With r2SCAN+rVV10, we obtain for SnSb₄Se₇ (space group P-3m1) a rigidity modulus of 23.0 GPa, a Young's modulus of 57.3 GPa, a Poisson's coefficient ν of 0.24, a theoretical density of 5.91 g cm⁻³, a bulk modulus (K) of 34.2 GPa and an A^U of 1.4.
With DFT-r2SCAN, we obtain for YIrGa (space group Pnma) a rigidity modulus of 34.6 GPa, a Young's modulus of 95.5 GPa, a Poisson's coefficient ν of 0.38, a theoretical density of 10.3 g cm⁻³, a bulk modulus (K) of 133 GPa and an A^U of 1.2.
Calculations on Sr4Ag3Ga (space group Pmm2) with DFT-r2SCAN yield a rigidity modulus of 13.5 GPa, a Young's modulus of 35.3 GPa, a Poisson's coefficient ν of 0.30, a theoretical density of 4.90 g cm⁻³, a bulk modulus (K) of 29.4 GPa and an A^U of 0.80.
With DFT-r2SCAN, we obtain for La2Pd4Ge3As (space group P4mm) a rigidity modulus of 44.4 GPa, a Young's modulus of 118 GPa, a Poisson's coefficient ν of 0.33, a theoretical density of 8.49 g cm⁻³, a bulk modulus (K) of 113 GPa and an A^U of 0.27.
With DFT-r2SCAN, we obtain for LaMg₆In₆ (space group Immm) a rigidity modulus of 27.0 GPa, a Young's modulus of 68.1 GPa, a Poisson's coefficient ν of 0.26, a theoretical density of 5.16 g cm⁻³, a bulk modulus (K) of 46.7 GPa and an A^U of 0.36.
Calculations on Sr₂SnSe₃F₂ (space group Pnma) with DFT-r2SCAN yield a rigidity modulus of 25.5 GPa, a Young's modulus of 64.7 GPa, a Poisson's coefficient ν of 0.27, a theoretical density of 5.14 g cm⁻³, a bulk modulus (K) of 46.3 GPa and an A^U of 0.21.
Calculations on La₂MgNi₄Si₃ (space group P-4m2) with DFT-r2SCAN yield a rigidity modulus of 45.0 GPa, a Young's modulus of 119 GPa, a Poisson's coefficient ν of 0.33, a theoretical density of 6.18 g cm⁻³, a bulk modulus (K) of 115 GPa and an A^U of 0.62.
Calculations on ErIrSi (space group Pnma) with DFT-r2SCAN yield a rigidity modulus of 85.4 GPa, a Young's modulus of 218 GPa, a Poisson's coefficient ν of 0.28, a theoretical density of 12.3 g cm⁻³, a bulk modulus (K) of 162 GPa and an A^U of 0.49.
With r2SCAN+rVV10, we obtain for SrSb₂F₁₂ (space group P-1) a rigidity modulus of 18.2 GPa, a Young's modulus of 45.0 GPa, a Poisson's coefficient ν of 0.24, a theoretical density of 4.73 g cm⁻³, a bulk modulus (K) of 27.9 GPa and an A^U of 0.88.
With DFT-r2SCAN, we obtain for Ca₃Mg₄Au₄ (space group Immm) a rigidity modulus of 21.1 GPa, a Young's modulus of 56.4 GPa, a Poisson's coefficient ν of 0.33, a theoretical density of 6.61 g cm⁻³, a bulk modulus (K) of 56.8 GPa and an A^U of 0.82.
Calculations on Sc₂RhCu (space group Pmma) with DFT-r2SCAN yield a rigidity modulus of 50.3 GPa, a Young's modulus of 132 GPa, a Poisson's coefficient ν of 0.31, a theoretical density of 6.34 g cm⁻³, a bulk modulus (K) of 118 GPa and an A^U of 0.03.
With r2SCAN+rVV10, we obtain for YCo (space group R-3m) a rigidity modulus of 27.1 GPa, a Young's modulus of 70.9 GPa, a Poisson's coefficient ν of 0.31, a theoretical density of 5.44 g cm⁻³, a bulk modulus (K) of 61.4 GPa and an A^U of 1.2.
With DFT-r2SCAN, we obtain for ErPd₂Si₂ (space group I4/mmm) a rigidity modulus of 56.9 GPa, a Young's modulus of 151 GPa, a Poisson's coefficient ν of 0.33, a theoretical density of 8.67 g cm⁻³, a bulk modulus (K) of 143 GPa and an A^U of 0.29.
Calculations on Ti₂Pd₃Zn (space group P4mm) with DFT-r2SCAN yield a rigidity modulus of 45.1 GPa, a Young's modulus of 124 GPa, a Poisson's coefficient ν of 0.38, a theoretical density of 8.82 g cm⁻³, a bulk modulus (K) of 166 GPa and an A^U of 8.2.
With r2SCAN+U, we obtain for CrV₂O₆ (space group P-1) a rigidity modulus of 42.4 GPa, a Young's modulus of 108 GPa, a Poisson's coefficient ν of 0.28, a theoretical density of 3.60 g cm⁻³, a bulk modulus (K) of 79.3 GPa and an A^U of 0.59.
Calculations on SrMg₈Al₄ (space group I4/mmm) with DFT-r2SCAN yield a rigidity modulus of 30.7 GPa, a Young's modulus of 75.7 GPa, a Poisson's coefficient ν of 0.23, a theoretical density of 2.27 g cm⁻³, a bulk modulus (K) of 47.4 GPa and an A^U of 0.11.
With DFT-r2SCAN, we obtain for Mn(N₂H₄)(SO₄) (space group Pccn) a rigidity modulus of 23.5 GPa, a Young's modulus of 58.5 GPa, a Poisson's coefficient ν of 0.24, a theoretical density of 2.67 g cm⁻³, a bulk modulus (K) of 37.0 GPa and an A^U of 0.31.
Calculations on WMoCr₂ (space group P4/mmm) with DFT-r2SCAN yield a rigidity modulus of 132 GPa, a Young's modulus of 340 GPa, a Poisson's coefficient ν of 0.28, a theoretical density of 11.7 g cm⁻³, a bulk modulus (K) of 263 GPa and an A^U of 0.28.
Calculations on La3Mg3Pt2Cu (space group P-62m) with DFT-r2SCAN yield a rigidity modulus of 26.1 GPa, a Young's modulus of 69.4 GPa, a Poisson's coefficient ν of 0.33, a theoretical density of 7.37 g cm⁻³, a bulk modulus (K) of 66.9 GPa and an A^U of 0.27.
Calculations on Ca₂CrN₃ (space group C2/c) with DFT-r2SCAN yield a rigidity modulus of 52.4 GPa, a Young's modulus of 134 GPa, a Poisson's coefficient ν of 0.28, a theoretical density of 3.55 g cm⁻³, a bulk modulus (K) of 97.0 GPa and an A^U of 0.71.
Calculations on eta-carbide-type Ti₄Ni₂O with DFT-r2SCAN yield a rigidity modulus of 99.6 GPa, a Young's modulus of 250 GPa, a Poisson's coefficient ν of 0.26, a theoretical density of 6.01 g cm⁻³, a bulk modulus (K) of 171 GPa and an A^U of 0.00. In experiments on Ti4Ni2O (phase not stated), the Young's modulus is 261.9 GPa (reaction phase in brazed joint, nanoindentation).
Calculations on Sr4BiAsO (space group I4mm) with r2SCAN+rVV10 yield a rigidity modulus of 30.4 GPa, a Young's modulus of 74.3 GPa, a Poisson's coefficient ν of 0.22, a theoretical density of 5.23 g cm⁻³, a bulk modulus (K) of 44.4 GPa and an A^U of 0.07.
With DFT-r2SCAN, we obtain for NbPt₆Al (space group P4/mmm) a rigidity modulus of 101 GPa, a Young's modulus of 269 GPa, a Poisson's coefficient ν of 0.33, a theoretical density of 17.6 g cm⁻³, a bulk modulus (K) of 256 GPa and an A^U of 0.33.
Calculations on Y₂Ru₅Ga₉ (space group I4/mmm) with DFT-r2SCAN yield a rigidity modulus of 85.7 GPa, a Young's modulus of 216 GPa, a Poisson's coefficient ν of 0.26, a theoretical density of 8.64 g cm⁻³, a bulk modulus (K) of 152 GPa and an A^U of 0.13.